Computed values

Calculations on the band of the bend of OH bonded to Si (mixed with the Si-O stretch of OH bonded to Si; one mode per cell) at the reacting site before the step O-MoCl4* + N2H4 → O-MoCl3(NHNH2)* + HCl (earlier: MoCl5 binds at O-H and loses Cl as HCl) on hydroxylated (101) face of α-cristobalite SiO₂ with 4.9 OH nm⁻² present as single silanols (computational cell 1.6 nm² in area) with r2SCAN+rVV10 yield a weight of the assigned motion in the band of 49 %.
With ωB97X-D3(BJ), we obtain for the gas-phase protolysis Co(EtCp)2 + HCOOH → Co(EtCp)(HCOO) + EtCpH (EtCpH: 1-ethylcyclopentadiene) (remark: a ground state's spin is unsure) a Δ_rS(298 K, 1 bar) of 49.9 J/(mol K) and a vibrational zero-point term in Δ_rH of -3.0 kJ mol⁻¹.
Calculations on the band of the symmetric C-H stretch of CH3 bonded to N (2 modes per cell) at the reacting site after the step SiMe3(NMe2) → SiMe3* + NMe2* on clean Cu(111) surface (computational cell 0.9 nm² in area) with rev-vdW-DF2 (remark: not checked against measurements; the product may have lower forms) yield an out-of-plane IR intensity per cell of 4.8 km/mol.
Calculations on gaseous Pt(MeCp)HMe2 (name: hydridodimethyl(methylcyclopentadienyl)platinum) with G0W0@ωB97X-D3(BJ)//ωB97X-D3(BJ) (remark: not checked against measurements) yield an E_B of occupied level 7 (numbered from the HOMO, degenerate levels grouped) of 12.5 eV, an E_B of occupied level 8 (numbered from the HOMO, degenerate levels grouped) of 12.7 eV, an E_B of occupied level 9 (numbered from the HOMO, degenerate levels grouped) of 13.2 eV, an E_B of occupied level 10 (numbered from the HOMO, degenerate levels grouped) of 13.8 eV, an E_B of occupied level 11 (numbered from the HOMO, degenerate levels grouped) of 13.9 eV and an E_B of occupied level 12 (numbered from the HOMO, degenerate levels grouped) of 14.1 eV.
Calculations on the reaction Hf(cyclo[CCHCHCHCH])Cl* → HfCl* + cyclo[CCHCHCHCH]* on Hf/N-terminated HfN(100) with r2SCAN+rVV10//rev-vdW-DF2 (remark: the same calculation in rev-vdW-DF2 missed its lab check; the saddle is mainly another motion than the bond's breaking) yield a forward activation barrier from the adsorbed reactant of 2.32 eV.
Calculations on the band of the antisymmetric N-C stretch of CH3 bonded to N (one mode per cell) at the reacting site after the step N-H* + SiMe3(NMe2) → N-SiMe2(NMe2)* + CH4 on β-Si₃N₄(0001) functionalized with NH₂ at 6.0/nm² and NH at 6.0/nm² (computational cell 1.5 nm² in area) with PBEsol (remark: not checked against measurements; the product may have lower forms) yield an out-of-plane IR intensity per cell of 3.4 km/mol.
Calculations on HCOOH* → COOH* + H* on Ir(111) at a MeCp precoverage of 1.9 nm⁻² (slab area 1.61 × 10⁻¹⁴ cm² per cell) with rev-vdW-DF2 (remark: this method missed its lab check on clean surfaces' barriers) yield a forward activation barrier from the adsorbed reactant of 0.36 eV and an E_TS − E(separately adsorbed products) of 1.17 eV.
Calculations on an In atom (bonded to 5 O; 3.63 Å from the defect) at interstitial H (charge +1; as a hydroxyl; nearest metals Ga at 2.4 Å, In at 2.6 Å, Ga at 2.6 Å, In at 2.9 Å and In at 2.9 Å) in a-InGaZnO (In:Ga:Zn = 3:1:1) with r2SCAN (remark: not checked against measurements; a learned potential made the glass; without the cell's charged background, about 0.2 eV higher per unit of positive charge; with the core hole its sign may differ) yield an initial-state indium 1s core-electron binding energy minus its mean value in the film without defects of -0.24 eV and a defect-induced initial-state shift in the In 1s binding energy of the same atom of 0.07 eV.
With PBEsol ΔSCF on HSE06 geometries, we obtain for a C atom (bonded to 1 H at 1.09 Å and 3 Si at 1.85 to 1.88 Å; bonded to the added H; 2.2 Å into the 4H-SiC from the interface) at a Si vacancy with added 2 H (charge -1; spin moment 1 μB; 2.1 Å into the 4H-SiC from the interface) in a stack of heterostructure of SiO₂ on 4H-SiC with (112̄0) substrate orientation (remark: atoms' shifts narrowly missed their lab check; one small model of the interface; the mean of any spin-split line) a C 1s binding energy shift with respect to the same atom without the defect of -0.64 eV.
Calculations on an N atom (in C6H18HfN3; bonded to 2 C, and to Ge of the surface) of the adsorbed product of the step Hf(NMe2)3* → Hf(NMe2)2* + NMe2* (earlier: Hf(NMe2)4 dissociates at its bond to NMe2) on p(2×2) asymmetric-dimer reconstruction of clean Ge(100) (adsorbed at an areal density of 0.78/nm²) with r2SCAN on r2SCAN+rVV10 geometries (remark: the product may have lower forms) yield a ground-state partial charge on N from Bader analysis of -1.28 e, a final-state Bader charge of N, including the core-hole charge of -1.21 e and a Bader electrons gained by the adsorbate upon core-hole creation (overestimates the charge transfer) of 0.38.
With HISS, we obtain for a V_N–2H complex near the interface of Si₃N₄ on the polar GaN faces (depth 6.0 Å in the GaN, N-polar (0001̄) face against Si₃N₄, interface 2) (remark: one site in one model; a metastable level in HSE06; its depth differs with its charge; the same calculation in HSE06 missed its lab check) a (+3/+2) charge transition level above the VBM of GaN of 2.79 eV and a (+2/+1) charge transition level above the VBM of GaN of 1.50 eV.
Calculations on Sn solute atom at the Σ3 (111) symmetric tilt grain boundary about [11̄0] in fcc Rh (most favorable segregation site, 1 solute per 0.75 nm²) with r2SCAN yield a distance between the tin solute and its closest rhodium neighbor of 2.72 Å, a Bader charge of the Sn solute of 0.92 e and a Voronoi volume of the Sn solute of 14.4 Å^3.
Calculations on the reaction O-Zr(NMe2)3* + H2O → O-Zr(NMe2)2(OH)* + HNMe2 (co-reactant's ligand exchange; following O-H* + Zr(NMe2)4 → O-Zr(NMe2)3* + HNMe2; the grafted Zr is bonded to two O and one OH of the surface) on hydroxylated monoclinic ZrO2(001), with 7.5 bridging OH per nm² (1.07 nm² cell) with RPBE//r2SCAN+rVV10 (remark: r2SCAN+rVV10 missed its lab check on barriers; a higher saddle may lie on the way; a lower path may exist; the barrier may be largely the molecule's release from another site) yield a forward barrier from the adsorbed state of 0.97 eV, an E_TS relative to the separated reactants of 0.85 eV and an E(TS) − E(adsorbed products) of 1.02 eV.
With HSE06 on r2SCAN geometries, we obtain for SiC (polytype 3C, space group F-43m, dopant Ti, C-site dopant occupancy 3.12%, concentration 1.5×10²¹ cm⁻³) (ordered doping, neutral 3m-symmetry centers, lattice parameters constrained to undoped r2SCAN values, excluding spin-orbit coupling) (remark: not checked against measurements) a theoretical mean energy of the lowest Ti d level in the gap (above the valence band edge) of 1.27 eV, a theoretical bottom of the lowest Ti d level in the gap (above the valence band edge) of 1.08 eV, a theoretical top of the lowest Ti d level in the gap (above the valence band edge) of 1.42 eV, a filling of the lowest Ti d level in the gap of 100 % and a share on Ti of the lowest Ti d level in the gap of 45 %.
Calculations on the band of the bend of SiH bonded to three Si (6 modes per cell) beside the reacting site before the step SiHCl3(g) → SiCl3* + H* (at two bonded surface atoms (bare Si and bare Si)) on otherwise H-terminated Si(110) (computational cell 1.3 nm² in area) with r2SCAN+rVV10 yield an intensity-weighted ⟨ν̃_harm⟩ of 624 cm-1 and a harmonic frequency of the deuterated isotopologue (D replacing H) of 466 cm-1.
With r2SCAN, we obtain for an H atom (neighbours Ga at 1.58 Å (which has 3 O), Zn at 1.90 Å (3 O); nearest O at 2.49 and 2.65 Å) at an O vacancy with one H 4.1 Å away (charge -1; as H on metal; the missing O was bonded to 2 Ga and 1 Zn; the metals nearest to the vacant site are Zn at 1.3 Å, Ga at 1.4 Å, Ga at 2.5 Å, Ga at 3.3 Å and Ga at 3.7 Å) in amorphous Ga-Zn-O with Ga:Zn = 2:1 (remark: such values missed their lab check, which had only other elements; a learned potential made the glass; metals trap two of the electrons; includes a lasting rearrangement of the glass) a NQCC C_Q for ²H of 0.072 MHz and an EFG asymmetry parameter η of 0.25.